* gaseous TeCl(NHtBu), name: (tert-butylamido)chlorotellurium: ωB97X-D3(BJ) Hirshfeld charge on Te 0.24 e, Hirshfeld charge on Cl -0.20 e, Hirshfeld charge on the tert-butylamido ligand -0.04 e